Computed values

[r2SCAN+rVV10 on r2SCAN geometries] p(2×2)-reconstructed Si(100) slab (initially adsorbate-free, tilted dimers) with HF added at an areal density of 5.1 nm⁻², recoil ejection of H from the surface, PKA: outermost H with 1 H–Si bond to the surface, direction: outward normal, cell: 1.18 nm², temperature: 0 K (remark: the same calculation in r2SCAN missed its lab check on differences between elements' cohesive energies): frozen-geometry removal energy E_rem of neutral H = 3.52 eV